Computed values

compound & system & functional & remark & result \\
\hline
bare AlN(10-10) & Cl atom (in Cl4Ta; bonded to Ta) of reacted TaCl5 (split into Cl4Ta (on Al and N) and Cl (on Al)), coverage 1.08 per nm² & PBEsol ΔSCF on r²SCAN+rVV10 geometries & its lab check passed, but had no case like this; other products may be lower & binding energy E$_b$ of the chlorine 2p3/2 level with respect to the vacuum level of the surface without adsorbates (calibrated to one measured line) 203.52 eV \\
hydroxylated monoclinic HfO2(001), with 7.6 bridging OH per nm² & Cl atom (in Cl5Si2; bonded to Si, and to Hf of the surface) of the adsorbed product of the step O-H* + Si2Cl6 → O-Si(SiCl3)Cl2* + HCl (SiCl3 = trichlorosilyl), coverage 0.95 per nm² & r²SCAN ΔSCF on r²SCAN+rVV10 geometries & its lab check passed, but had no case like this; the product may have lower forms & binding energy E$_b$ of the chlorine 2p3/2 level with respect to the vacuum level of the surface without adsorbates (calibrated to one measured line) 204.66 eV \\
bare anatase TiO2(101) & Cl atom (bonded to Ti) of intact adsorbed TiCl4, coverage 0.86 per nm² & PBEsol ΔSCF on r²SCAN+rVV10 geometries & its lab check passed, but had no case like this & binding energy E$_b$ of the chlorine 2p3/2 level with respect to the vacuum level of the surface without adsorbates (calibrated to one measured line) 203.43 eV \\
bixbyite In$_2$O$_3$ exposing an adsorbate-free (111) plane & Cl atom (bonded to 2 In of the surface) of reacted BCl3 (split into BCl2 (on O) and Cl (on In)), areal coverage of 0.56 per square nanometer & HSE06 ΔSCF on r²SCAN+rVV10 geometries & its lab check passed, but had no case like this; other products may be lower & binding energy E$_b$ of the chlorine 2p3/2 level with respect to the vacuum level of the surface without adsorbates (calibrated to one measured line) 203.47 eV \\
clean Si(100)-p(2×2) surface with asymmetric dimers & Cl atom (in Cl3Mo; bonded to Mo, and to Si of the surface; one of 2 alike) of reacted MoCl5 (split into Cl3Mo (on Si) and 2 × Cl (on Si)), areal coverage of 0.85 per square nanometer & r²SCAN ΔSCF on r²SCAN+rVV10 geometries & its lab check passed, but had no case like this; other products may be lower & binding energy E$_b$ of the chlorine 2p3/2 level with respect to the vacuum level of the surface without adsorbates (calibrated to one measured line) 204.01 eV \\
clean NiSi(010) surface (indexed in Pnma with b as the shortest axis) & Cl atom (bonded to P) of intact adsorbed PCl3, areal coverage of 0.89 per square nanometer & RPBE ΔSCF on r²SCAN+rVV10 geometries & its lab check passed, but had no case like this; the thin slab distorts; the surface is metastable, as it has a lower form; at best metastable, as a reacted form is lower & binding energy of the Cl 2p3/2 photoemission line (zero at the Fermi level, calibrated using one measured line) 198.66 eV \\
a-InGaZnO$_4$ functionalized with OH at 6.9 groups/nm² & Cl atom (in BClHO; bonded to B; accepting an H bond from O) of the adsorbed product of the step O-BCl2* + H2O → O-BCl(OH)* + HCl (earlier: BCl3 binds at O-H and loses Cl as HCl), areal coverage of 0.86 per square nanometer & HSE06 ΔSCF on r²SCAN+rVV10 geometries & its lab check passed, but had no case like this; one small patch, and a learned potential made the glass; the surface is metastable, as it has a lower form; the product may have lower forms & binding energy E$_b$ of the chlorine 2p3/2 level with respect to the vacuum level of the surface without adsorbates (calibrated to one measured line) 204.35 eV \\
adsorbate-free Al(111) & Cl atom (in Cl4Ta; bonded to Ta, and to Al of the surface; one of 2 alike) of the adsorbed product of the step TaCl5 → TaCl4* + Cl*, areal coverage of 0.91 per square nanometer & PBEsol ΔSCF on r²SCAN+rVV10 geometries & its lab check passed, but had no case like this; the product may have lower forms & binding energy of the Cl 2p3/2 photoemission line (zero at the Fermi level, calibrated using one measured line) 199.15 eV \\
OH/H-terminated Ge(100)-(2×1) (one of each per dimer, all OH on the same side of the dimer row) & Cl atom (bonded to Ge of the surface; accepting an H bond from O) of reacted HCl (split into Cl (on Ge) and H2O (with OH from the slab, with no bond to the surface)), areal coverage of 0.78 per square nanometer & HSE06 ΔSCF on r²SCAN+rVV10 geometries & other products may be lower & binding energy E$_b$ of the chlorine 2p3/2 level with respect to the vacuum level of the surface without adsorbates (calibrated to one measured line) 203.56 eV \\
fluorinated α-Al$_2$O$_3$(1-102) (8.2 nm⁻² terminal F, 8.2 nm⁻² bridging F) & Cl atom (bonded to Al of the surface) of reacted HfCl4 (split into Cl3Hf (on F) and Cl (on Al)), areal coverage of 0.82 per square nanometer & r²SCAN ΔSCF on r²SCAN+rVV10 geometries & its lab check passed, but had no case like this; the surface is metastable, as it has a lower form; other products may be lower & binding energy E$_b$ of the chlorine 2p3/2 level with respect to the vacuum level of the surface without adsorbates (calibrated to one measured line) 207.85 eV \\
adsorbate-free Pt(111) & Cl atom (bonded to 3 Pt of the surface) of the adsorbed product of the step WCl5 → WCl4* + Cl*, areal coverage of 0.94 per square nanometer & r²SCAN ΔSCF on r²SCAN+rVV10 geometries & its lab check passed, but had no case like this; the program warned about the relaxation's electronic state; the product may have lower forms & binding energy of the Cl 2p3/2 photoemission line (zero at the Fermi level, calibrated using one measured line) 198.40 eV \\
Mo(110) with one threefold-site O atom per two top-layer Mo atoms (2×1 periodicity) & Cl atom (bonded to 3 Mo of the surface) of the adsorbed product of the step MoO2Cl2 → MoO2Cl* + Cl*, areal coverage of 0.89 per square nanometer & RPBE ΔSCF on r²SCAN+rVV10 geometries & its lab check passed, but had no case like this; the product may have lower forms & binding energy of the Cl 2p3/2 photoemission line (zero at the Fermi level, calibrated using one measured line) 198.91 eV \\
adsorbate-free Ni(111) & Cl atom (bonded to 3 Ni of the surface) of reacted MoO2Cl2 (split into ClMoO2 (on Ni) and Cl (on Ni)), areal coverage of 1.20 per square nanometer & r²SCAN ΔSCF on r²SCAN+rVV10 geometries & its lab check passed, but had no case like this; other products may be lower & binding energy of the Cl 2p3/2 photoemission line (zero at the Fermi level, calibrated using one measured line) 198.61 eV \\
adsorbate-free Rh(111) & Cl atom (bonded to 3 Rh of the surface) of the adsorbed product of the step TaCl5 → TaCl4* + Cl*, areal coverage of 1.01 per square nanometer & RPBE ΔSCF on r²SCAN+rVV10 geometries & its lab check passed, but had no case like this; the product may have lower forms & binding energy of the Cl 2p3/2 photoemission line (zero at the Fermi level, calibrated using one measured line) 198.60 eV \\
bare TiN(100) surface & Cl atom (in Cl3Si; bonded to Si) of the adsorbed product of the step SiCl3* → SiCl2* + Cl* (earlier: Si2Cl6 dissociates at its bond to SiCl3; SiCl3 = trichlorosilyl), areal coverage of 0.86 per square nanometer & r²SCAN ΔSCF on r²SCAN+rVV10 geometries & its lab check passed, but had no case like this; the program warned about the relaxation's electronic state; the product may have lower forms; a charge-transfer final state, so the main line may lie higher & binding energy of the Cl 2p3/2 photoemission line (zero at the Fermi level, calibrated using one measured line) 199.76 eV \\
adsorbate-free Ir(111) & Cl atom (in Cl3W; bonded to W, and to Ir of the surface; one of 2 alike) of the adsorbed product of the step WCl4* → WCl3* + Cl* (earlier: WCl5 dissociates at its bond to Cl), areal coverage of 0.98 per square nanometer & RPBE ΔSCF on r²SCAN+rVV10 geometries & its lab check passed, but had no case like this; the product may have lower forms & binding energy of the Cl 2p3/2 photoemission line (zero at the Fermi level, calibrated using one measured line) 198.81 eV \\